Hf3PtSe8 in P-3m1, neutral Hf interstitial, 36-atom cell by rev-vdW-DF2 → calculated HOMO-LUMO gap 0.000 eV
titanium aluminum nitride (Ti$_{4}$AlN$_{3}$) in P6$_{3}$/mmc, P replacing N (site 2 of 2), 16.7% P by HSE → calculated HOMO-LUMO gap 0.000 eV